At the hybrid DFT (HSE06) level, a (11-20)-oriented surface of Ba2AuCuAs2 (P-6m2) (11.0 Å film) shows an IP of 3.49 eV.
According to DFT-PBEsol, a (001)-oriented surface of yttrium sesquitelluride (Y2Te3) (Fddd) (19.3 Å film) has an electron affinity χ of 4.25 eV.
According to r2SCAN+SOC, a (001)-oriented surface of Ti4CSb2 (I4/mmm) (14.0 Å film) has a density of states within about 0.2 eV of the Fermi energy of 0.894 states/eV per atom.
At the DFT-PBEsol level, Ir2Cu3 (R-3m) shows a bulk modulus B of 237 GPa.
At the r2SCAN+D3(BJ) level, Y3Au2Ga (P4/mmm) shows a density of states within about 0.4 eV of the Fermi energy of 0.548 states/eV per atom.
At the hybrid DFT (HSE06) level, phosphorus-site antimony (Sb_P) in Sc6P2S3O (P-1) (1 in 6) shows a substitution energy of 2.47 eV.
At the optB88-vdW level, BaPt4Si4 (I4/m) shows a density of states within about 0.2 eV of the Fermi energy of 0.272 states/eV per atom.
At the rVV10 level, Cl substituting for Se (site 4 of 4) in Ta2CrSe4Te2 (P3m1) (6.25% Cl) (remark: doubtful) shows an a of 3.501 Å, a cell length c of 20.50 Å, a mean distance between the dopant and its 3 nearest neighbours of 2.660 Å and a relative change in volume per atom of 0.029 %.
At the DFT (r2SCAN) level, the (010) surface of In4GaTe3Se2 (R3m) (4.2 Å film) (remark: doubtful) shows a density of states within about 0.2 eV of the Fermi energy of 0.038 states/eV per atom.
At the hybrid DFT (HSE06) level, a (110)-cut slab of Ru4CuAl5 (about 9 Å thick ({310} on the underlying cubic axes), with Ir for the outermost Ru) shows an E_vac − E_F of 4.50 eV.
At the SCAN+rVV10 level, the (001) surface of AuAsTe (C2/m) (13.1 Å film) shows a density of states within about 0.2 eV of the Fermi energy of 0.127 states/eV per atom.
At the DFT-PBEsol level, LiCaGaF6 (P312) shows a cell volume per atom of 12.1 Å^3/atom.